DFT results

crystal & space group & functional & result \\
\hline
EuY3S6 & P21/m & DFT-HSE06 & calculated band gap 0.12 eV \\
C16H12O3 & P-1 & r2SCAN+rVV10 & nearest neighbours (C–H) 1.08 Å; nearest neighbours (C–O) 1.22 Å; nearest neighbours (C–C) 1.38 Å \\
Al$_{3}$Ru$_{4}$Sc$_{2}$ & P$\bar{3}$m1 & DFT-r2SCAN & interband ε2 (3 eV) 14; interband ε2 (5 eV) 13 \\
PuHgLi$_{2}$Cl$_{8}$ & P2/m & r2SCAN+rVV10 & sizes of spin moments (with spin-orbit coupling, Pu) 3.65 μB; net spin moment (with spin-orbit coupling) 3.84 μB per formula unit \\
Pt$_{2}$Mg & C2/m & DFT-r2SCAN & nearest neighbours (Mg–Pt) 2.74 Å; nearest neighbours (Pt–Pt) 2.75 Å \\
Mn2O(PO4) & C2/c & r2SCAN+U & mean Bader basin volume (Mn) 9.1 Å³; mean Bader basin volume (P) 2.8 Å³; mean Bader basin volume (O) 14.3 Å³ \\
CrGeIrO6 & P42nm & r2SCAN+U & calculated band gap 0.12 eV \\
Cr4InGeC2 & P-6m2 & DFT-r2SCAN & plasma frequency 3.24 eV; rms Fermi velocity 3.40 ×10⁵ m/s; resistivity times mean free path 17.6 ×10⁻¹⁶ Ω m²; lowest plasma frequency 1.58 eV; highest plasma frequency 3.80 eV; resistivity times mean free path along best axis 12.7 ×10⁻¹⁶ Ω m² \\
Al$_{2}$CoTa$_{3}$N & Fd$\bar{3}$m & DFT-r2SCAN & quadrupole coupling size (Co) 47.2 MHz; highest NQR line (Co) 10.1 MHz; field gradient Vzz (Al) 0.50 ×10²¹ V/m²; field gradient's asymmetry (Al) 0.07; quadrupole coupling size (Al) 1.78 MHz; highest NQR line (Al) 0.532 MHz \\
Ag$_{2}$BaSiTe$_{2}$Se$_{2}$ & C2 & r2SCAN+rVV10 & mean Bader charge (Ag) 0.21 e; mean Bader charge (Ba) 1.46 e; mean Bader charge (Si) 1.61 e; mean Bader charge (Te) -0.68 e; mean Bader charge (Se) -1.07 e \\
Zr$_{2}$ScSb & Cmcm & DFT-r2SCAN & quadrupole coupling size (Sb) 28.9 MHz; highest NQR line (Sb) 8.62 MHz \\
Ba2CuAu6Ge & R-3m & DFT-r2SCAN & interband ε2 (0.5 eV) 44; interband ε2 (0.75 eV) 30; interband ε2 (1 eV) 24; interband ε2 (1.25 eV) 19; interband ε2 (1.5 eV) 17; interband ε2 (2 eV) 11 \\